Computed values

DFT-r2SCAN run on PdAs2O6 (space group P-31m) finished: bulk modulus = 166 GPa
DFT-PBE run on Ti-Mo-Al compound Ti4Mo2Al3 (space group P-31m) finished: bulk modulus = 144 GPa
DFT-r2SCAN run on marcasite RuP2 finished: bulk modulus = 200 GPa
DFT-r2SCAN run on GdMn2GeSi (space group I4mm) finished: bulk modulus = 89 GPa